Computed values

Within LAK on r2SCAN geometries, an O atom (bonded to 2 In and 1 Zn; 1.97 Å from the defect) at interstitial H (charge -1; as a hydroxyl; nearest metals Zn at 2.3 Å, Zn at 2.6 Å, In at 2.9 Å, In at 3.0 Å and In at 3.3 Å) in low-density a-InGaZnO<sub>4</sub> (ρ = 5.24 g/cm³) (remark: such values missed their lab check; a learned potential made the glass; metals trap two of the electrons, and in HSE06 such forms are almost never as stable as charge +1) is found to have a NQCC C_Q for ¹⁷O of 2.82 MHz.